DFT results

TaN in P6$_3$/mmc, No. 194 by DFT-r2SCAN -> density of electronic states g(E) within roughly 0.2 eV on either side of the Fermi level 0.143 states/eV per atom
InAlO2 in R-3m by optB88-vdW -> density of electronic states g(E) within roughly 0.2 eV on either side of the Fermi level 0.110 states/eV per atom
AuNiSn$_2$ in P$\bar{3}$m1, No. 164, lattice parameters set to PdNiSn$_2$ values by PBE+rVV10L -> density of electronic states g(E) within roughly 0.2 eV on either side of the Fermi level 0.403 states/eV per atom, mean Fermi velocity ⟨v$_F$⟩ 7.933 10⁵ m/s
Ag5CuSn2 in Pm, +0.8% biaxial strain in the (001) plane by DFT-PBEsol -> density of electronic states g(E) within roughly 0.2 eV on either side of the Fermi level 0.276 states/eV per atom, energy relative to the unstrained structure 0.753 meV/atom, mean biaxial stress (tension positive) 0.795 GPa
perovskite-type Mn$_4$C in Pm$\bar{3}$m, No. 221, lattice parameters set to Mn$_4$N values by DFT-PBE (remark: doubtful) -> density of electronic states g(E) within roughly 0.2 eV on either side of the Fermi level 0.767 states/eV per atom, spin polarisation of the electronic states near the Fermi level 44.05 %, shear modulus (VRH average) 159.0 GPa, E$_{VRH}$ 387.0 GPa, C$_{11}$ 522.5 GPa, C$_{12}$ 80.74 GPa
Ag in R$\bar{3}$m, No. 166 by SCC-DFTB (tight binding) -> density of electronic states g(E) within roughly 0.2 eV on either side of the Fermi level 0.343 states/eV per atom, mean Fermi velocity ⟨v$_F$⟩ 11.25 10⁵ m/s
InSbO$_2$ in R$\bar{3}$m, No. 166 by DFT-PBEsol (remark: doubtful) -> density of electronic states g(E) within roughly 0.2 eV on either side of the Fermi level 0.084 states/eV per atom
HfTaC$_2$ in R$\bar{3}$m, No. 166 by DFT-PBEsol -> density of electronic states g(E) within roughly 0.2 eV on either side of the Fermi level 0.239 states/eV per atom
NiAs-type PtSb in P6$_3$/mmc, No. 194 by DFT-PBE -> density of electronic states g(E) within roughly 0.2 eV on either side of the Fermi level 0.486 states/eV per atom, mean Fermi velocity ⟨v$_F$⟩ 7.433 10⁵ m/s
NbCoCu in Imma, No. 74, under biaxial strain of -0.8% in the (001) plane by DFT (LDA) -> density of electronic states g(E) within roughly 0.2 eV on either side of the Fermi level 1.287 states/eV per atom, maximum atom-resolved spin moment 0.000 Bohr magnetons
AlO6Sm2Ti in P4/mmm, tetragonal, at 1.5 GPa by DFT-PBE -> density of electronic states g(E) within roughly 0.2 eV on either side of the Fermi level 1.477 states/eV per atom, spin polarisation of the electronic states near the Fermi level 98.85 %, maximum atom-resolved spin moment 5.300 Bohr magnetons
ordered InP$_{0.5}$Sb$_{0.5}$ in R$\bar{3}$m, No. 166 by DFT-PBEsol -> density of electronic states g(E) within roughly 0.2 eV on either side of the Fermi level 0.492 states/eV per atom, mean Fermi velocity ⟨v$_F$⟩ 7.872 10⁵ m/s
TiWRuAl$_2$ in I4mm, No. 107, +2% strain along [100], no Poisson relaxation by DFT-PBEsol -> density of electronic states g(E) within roughly 0.2 eV on either side of the Fermi level 0.751 states/eV per atom, stress along the uniaxial loading direction (positive for tension) 4.780 GPa
ordered Ga$_{0.25}$Al$_{0.75}$Sb in Pmm2, No. 25, at 8 GPa by LAK (remark: doubtful: the k-mesh, or the interpolation on it, may be too coarse) -> density of electronic states g(E) within roughly 0.2 eV on either side of the Fermi level 0.420 states/eV per atom
Bi$_4$Sb in I4/mmm, No. 139 by DFT-PBE -> density of electronic states g(E) within roughly 0.2 eV on either side of the Fermi level 0.654 states/eV per atom
IrRu3 in R-3m by DFT (LDA) -> density of electronic states g(E) within roughly 0.2 eV on either side of the Fermi level 1.029 states/eV per atom, mean Fermi velocity ⟨v$_F$⟩ 6.034 10⁵ m/s
AgSn$_2$Sb$_2$ in P$\bar{3}$m1, No. 164, at 2 GPa by DFT-PBE -> density of electronic states g(E) within roughly 0.2 eV on either side of the Fermi level 0.496 states/eV per atom
HfMoCSi in R3m, No. 160 by LAK -> density of electronic states g(E) within roughly 0.2 eV on either side of the Fermi level 0.274 states/eV per atom, mean Fermi velocity ⟨v$_F$⟩ 3.729 10⁵ m/s
NaVO$_2$S in P4/mmm, No. 123 by DFT-PBE (remark: doubtful) -> density of electronic states g(E) within roughly 0.2 eV on either side of the Fermi level 0.115 states/eV per atom
Fe2CoNi in P2/m, -1% uniaxial strain along [010] by DFT-PBEsol -> density of electronic states g(E) within roughly 0.2 eV on either side of the Fermi level 1.000 states/eV per atom, mean Fermi velocity ⟨v$_F$⟩ 2.650 10⁵ m/s, spin polarisation of the electronic states near the Fermi level -61.42 %, maximum atom-resolved spin moment 2.528 Bohr magnetons, energy relative to the unstrained structure 0.266 meV/atom, stress along the uniaxial loading direction (positive for tension) -0.447 GPa
ReWS3Se, sheet by DFT-PBE -> density of electronic states g(E) within roughly 0.2 eV on either side of the Fermi level 0.447 states/eV per atom
TaVWN$_3$ in Amm2, No. 38, under uniaxial strain of -1.2% in the [001] direction by DFT-PBEsol -> density of electronic states g(E) within roughly 0.2 eV on either side of the Fermi level 0.395 states/eV per atom, energy relative to the unstrained structure 2.618 meV/atom, stress along the uniaxial loading direction (positive for tension) -7.223 GPa
PbHgSe$_2$ in R$\bar{3}$m, No. 166, at 3 GPa by DFT-PBE -> density of electronic states g(E) within roughly 0.2 eV on either side of the Fermi level 0.180 states/eV per atom, mean Fermi velocity ⟨v$_F$⟩ 4.881 10⁵ m/s
Sr2HfTaO6 in P4/mmm by PW91 -> density of electronic states g(E) within roughly 0.2 eV on either side of the Fermi level 0.207 states/eV per atom
SrCd$_2$Ge$_2$ in I4/mmm, No. 139 by DFT-r2SCAN -> density of electronic states g(E) within roughly 0.2 eV on either side of the Fermi level 0.372 states/eV per atom
CdGeO2Br2 in Pmm2 by PBE+D3(BJ) (remark: doubtful) -> density of electronic states g(E) within roughly 0.2 eV on either side of the Fermi level 0.045 states/eV per atom
Ba$_2$NbSnO$_6$ in P4/mmm, No. 123 by DFT-PBEsol (remark: doubtful) -> density of electronic states g(E) within roughly 0.2 eV on either side of the Fermi level 0.151 states/eV per atom
MoRe6Co in P-6m2, +1% biaxial strain in the (11-20) plane by DFT-PBE (remark: doubtful: the average over energy may be far from the value at the Fermi level itself, and can even change the other way) -> density of electronic states g(E) within roughly 0.2 eV on either side of the Fermi level 0.862 states/eV per atom
CuCl2 in Fm-3m by GFN1-xTB (tight binding) -> density of electronic states g(E) within roughly 0.2 eV on either side of the Fermi level 2.676 states/eV per atom, mean Fermi velocity ⟨v$_F$⟩ 0.670 10⁵ m/s, relative total energy (P4/mmm phase taken as zero) 115.6 meV/atom
TiCo in P$\bar{6}$m2, No. 187 by rSCAN -> density of electronic states g(E) within roughly 0.2 eV on either side of the Fermi level 1.283 states/eV per atom, mean Fermi velocity ⟨v$_F$⟩ 2.338 10⁵ m/s
Li$_3$Al$_2$Bi$_2$ in C2/m, No. 12, under biaxial strain of +2% in the (010) plane by DFT-PBEsol -> density of electronic states g(E) within roughly 0.2 eV on either side of the Fermi level 0.238 states/eV per atom, energy relative to the unstrained structure 4.545 meV/atom, mean biaxial stress (tension positive) 1.588 GPa
FeB-type ZrSi, +2.25% shear, axes [010] and [100] by DFT-PBEsol -> density of electronic states g(E) within roughly 0.2 eV on either side of the Fermi level 0.266 states/eV per atom, energy relative to the unstrained structure 4.154 meV/atom, shear stress 3.413 GPa